Crystal	Symmetry	Case	Method	Remark	Result
Sc₃CuIn₃Si₂	P6̄2m	-	r2SCAN	-	resistivity at 300 K 38.0 μΩ cm
Sn₂Bi₂STe₄	P3̄m1	-	LAK	-	hole mass (harmonic mean over directions) 0.137 m_e
Si₂GeC	P4̄m2	-	GFN1-xTB (tight binding)	doubtful: the cell and its end members may not have kept one structure	energy of mixing from SiC and SiGe in the F-43m structure 196.1 meV/atom
VNi₆Bi	P4/mmm	under biaxial strain of -1% in the (001) plane	HISS	-	density of states within about 0.2 eV of the Fermi level 0.456 states/eV per atom; energy relative to the unstrained cell 1.824 meV/atom; mean in-plane stress, positive in tension -2.559 GPa